First-principles data

As_Si at the coincidence-site interface between C54 TiSi₂(001) and TiN(111) terminated by N, energetically preferred site, 1.38 nm² of interface per solute atom, supercell of 7:19 surface unit cells, rotated 4.2°, strain on TiN -3.1% and -3.6%, cell setting with a shortest and c longest by DFT (r2SCAN) (remark: an idealized interface, with no sites tried inside the TiN) => shortest As-Si distance from the solute 2.46 Å, shortest As-Ti distance from the solute 2.60 Å, shortest As-N distance from the solute 3.24 Å, Bader charge of solute As -1.12 e, Voronoi cell volume of the As solute 16.3 Å^3